DFT results

PET-OMat-S (machine-learned potential) run on tetragonal Ta₈Pb (I4/mmm) finished: isotropic shear modulus μ (Hill approximation) = 51.06 GPa, polycrystalline Young's modulus (Hill) = 138.6 GPa, elastic stiffness c11 = 195.2 GPa, elastic stiffness c12 = 151.2 GPa, elastic stiffness c13 = 137.8 GPa, elastic stiffness c33 = 215.1 GPa